Calculated properties

Compound & Symmetry & System & Method & Remark & Electron effective mass [m_0] \\
\hline
ZrSn3S8 & R-3m, No. 166 & +1.5% biaxial strain in (0001), no Poisson relaxation & PBE & - & 0.17 \\
YAlN2 & P-6m2, No. 187 & - & PBE+D3(BJ)-ATM+SOC & - & 0.14 \\
PbSrHfSnO6 & Pmmm, No. 47 & at 3 GPa & vdW-DF-cx & - & 0.48 \\
vacancy-ordered double perovskite rubidium hexachlorotellurate & - & ε_biax = -1.2% in the (001) plane & PBE & - & 0.65 \\
germanium monosulfide & Cmcm, No. 63 & - & r²SCAN+rVV10 & - & 0.25 \\
Sr2ZrTiO6 & I4/m, No. 87 & sheared by +1.8% between the [100] and [001] axes & PBEsol & - & 0.72 \\
BiLiOS & P4/nmm & - & r2SCAN & - & 0.28 \\
Mg2Cd3O5 & Imm2 & on the lattice of Mg2Zn3O5 & optB88-vdW & - & 0.20 \\
TiGe3O8 & Immm, No. 71 & fixed SiGe3O8 cell & PBEsol & doubtful & 1.32 \\
Ca2ZrTiO6 & Amm2, No. 38 & - & PBE & - & 1.01 \\
Zr3Si5C8 & P-4 & +1.5% biaxial strain in the (100) plane & MS2 & - & 0.52 \\
Ga2SeS & P63mc & -2% uniaxial strain along [1-100] & PBE+D3(BJ) & - & 0.41 \\